Computed values

HSE06-D3(BJ)//r2SCAN+rVV10 run on amorphous Si₂N₂O terminated with 1.7 NH₂, 3.4 OH and 3.4 NH groups per nm², etch step (*N)(*O)2Si(NH2) + HF(g) + NH3(g) → (*O)2SiF(NH2) + *NH + NH3(g) (HF breaking the Si-N back bond, with NH3 as the proton's relay), Si center, neighbors before reaction O (1.63 Å), O (1.64 Å), N (1.71 Å) and N (1.72 Å), scission of the 1.72 Å bond, 1.18 nm² cell (remark: one patch of a glass that a learned potential made; one site of one small amorphous model; the surface is metastable, as it has a lower form) finished: theoretical initial thin-slab band gap including surface states = 5.19 eV, E_HOMO (slab, before reaction, vs. vacuum) = -6.25 eV, LUMO level of the slab before the etch step (E_vac = 0) = -1.06 eV